DFT results

Task: estimate the DFT (r2SCAN) result for ordered In0.5Al0.5F3 (space group R-3).
Answer: net spin moment 0.00 μ_B/atom

Task: estimate the r2SCAN with the coupling to phonons result for InNb2Ta2 (space group I4/mmm).
Answer: Sommerfeld constant γ from r2SCAN 14.03 mJ/(mol K²)

Task: estimate the hybrid DFT (HSE06) result for Ca2LuTaN4 (space group P2/c).
Answer: net spin moment 0.00 μ_B/atom

Q: What does r2SCAN+rVV10 give for a (221) slab of PbSn2Tb (space group P4/mmm)?
A: The electron work function is 3.86 eV.

Q: What does DFT (r2SCAN) give for Y5Cd2Bi (space group I4/mcm)?
A: The calculated bandgap energy is 0.00 eV.

Task: estimate the hybrid DFT (HSE06) result for AgAlAs2Ba (space group Cccm).
Answer: average volume per atom 24.2 Å³ per atom

Task: estimate the DFT (r2SCAN) result for CuGe3La (space group I4mm).
Answer: formation enthalpy -0.44 eV/atom

Q: What does DFT (r2SCAN) give for N7Zr8 (space group Fm-3m)?
A: The density is 7.11 g/cc, the energy above the lowest-energy combination of other phases is 12 meV per atom, the atomization energy per atom is 7.10 eV/atom and the density of states at the Fermi level is 0.44 per eV per atom.